Task: estimate the LAK on r2SCAN geometries result for an O atom (bonded to 2 In and 1 Ga; 1.94 Å from the defect) at interstitial H (charge -1; as a hydroxyl; nearest metals In at 2.6 Å, In at 2.7 Å, In at 2.9 Å, Ga at 3.1 Å and In at 3.3 Å) in amorphous InGaZnO4 with a low mass density of 5.53 g cm⁻³ (remark: such values missed their lab check; a learned potential made the glass; metals trap two of the electrons, and in HSE06 such forms are almost never as stable as charge +1).
Answer: quadrupole coupling C_Q of ¹⁷O 3.84 MHz

Q: What does r2SCAN+rVV10//rev-vdW-DF2 give for N(CH3)3* on Mo(110) (remark: the same calculation in rev-vdW-DF2 missed its lab check on binding energies)?
A: The harmonic free energy of adsorption at 10 Pa (200 °C) is -0.09 eV, the harmonic free energy of adsorption at 10 Pa (300 °C) is 0.16 eV and the harmonic free energy of adsorption at 10 Pa (400 °C) is 0.41 eV.

Q: What does LAK + Landauer transport give for Si substituting for Ni at the Σ5 (310)[001] symmetric tilt grain boundary in CsCl-type NiAl (3.86 solute atoms per nm²) (remark: the same calculation in r2SCAN missed its lab check on pure metals' clean boundaries; the solute changed the boundary's structure; may not be converged)?
A: The specific resistance added to the clean boundary's is 0.662 fΩ m², the specific resistance is 1.26 fΩ m², the mean electron reflection probability is 55.6 % and the Landauer conductance per area is 0.4425 ×10¹⁵ S/m².

Q: What does ωB97M-V//ωB97X-D3(BJ) give for the gas-phase dissociation HfCl3(OiPr)⁻ → HfCl3⁻ + OiPr (remark: not checked against measurements)?
A: The dissociation energy at 0 K is 4.74 eV.